Computed values

We ran r2SCAN meta-GGA on an O atom (bonded to 1 In, 1 Ga and 2 Zn; 3.45 Å from the defect) at an O vacancy (charge 0; the missing O was bonded to 1 In, 1 Ga and 1 Zn; nearest metals In at 1.4 Å, Ga at 1.6 Å, Zn at 2.3 Å, Zn at 2.8 Å and Zn at 3.0 Å) in amorphous InGaZnO4 (remark: such values missed their lab check; a learned potential made the glass) and found that its ¹⁷O quadrupolar coupling constant C_Q is 3.06 MHz and its ηQ is 0.27.